Mo7Ta (P4/mmm, no. 123) | MACE-MPA-0 (machine-learned potential) (remark: without LO-TO splitting) | highest Γ-point phonon frequency: 241 cm-1
SnSi7 (Cm, no. 8), +0.8% isotropic strain within the (001) plane | DFT-r2SCAN (remark: without LO-TO splitting) | highest Γ-point phonon frequency: 499 cm-1
BiHgNaS4 (I-4, no. 82) | DFT-r2SCAN (remark: without LO-TO splitting) | highest Γ-point phonon frequency: 321 cm-1
Al3P2As (Imm2) | DFT (LDA) (remark: without LO-TO splitting) | highest Γ-point phonon frequency: 438 cm-1
Ge7Sn3 (Imm2, no. 44) | PET-MAD-S 1.6 (machine-learned potential) (remark: without LO-TO splitting) | highest Γ-point phonon frequency: 259 cm-1
Co4RhNb (F-43m, no. 216) | DFT-r2SCAN (remark: without LO-TO splitting) | highest Γ-point phonon frequency: 347 cm-1
GaAl4N2P3 (I-4m2), +1.6% biaxial strain in the (001) plane, other dimensions held | SG4 (remark: without LO-TO splitting) | highest Γ-point phonon frequency: 553 cm-1
SrKSb (P4/nmm, no. 129) | PET-OMat-S (machine-learned potential) (remark: without LO-TO splitting) | highest Γ-point phonon frequency: 135 cm-1
GaCaAsO (P63mc, no. 186), with the lattice vectors of CaAlAsO | DFT-r2SCAN (remark: without LO-TO splitting) | highest Γ-point phonon frequency: 651 cm-1
RhNbBaAs2 (I-4m2, no. 119) | MACE-MPA-0 (machine-learned potential) (remark: without LO-TO splitting) | highest Γ-point phonon frequency: 207 cm-1
AgNi4Sb (C2/m, no. 12) | MACE-MPA-0 (machine-learned potential) (remark: without LO-TO splitting) | highest Γ-point phonon frequency: 222 cm-1
Sc3La2P4As (Imm2, no. 44), +1.6% isotropic strain within the (010) plane | DFT-PBEsol (remark: without LO-TO splitting) | highest Γ-point phonon frequency: 323 cm-1